First-principles data

[PBE+U] MnFeBiSrO6 (space group No. 146): largest local magnetic moment (spin contribution) = 4.274 μ_B
[rev-vdW-DF2] SnMnCl6 (space group No. 146), (0001) in-plane biaxial strain of +1%: largest local magnetic moment (spin contribution) = 4.400 μ_B, strain energy = 0.540 meV per atom, average of the two in-plane principal stresses (tension taken as positive) = 0.548 GPa
[PBE+U] FeLiRb2F6 (space group No. 166): largest local magnetic moment (spin contribution) = 4.420 μ_B
[PBE] Mn2LiN2F2 (space group No. 8), (001) in-plane biaxial strain of +1% (remark: not the ground state): largest local magnetic moment (spin contribution) = 3.764 μ_B, strain energy = 1.085 meV per atom, average of the two in-plane principal stresses (tension taken as positive) = 1.818 GPa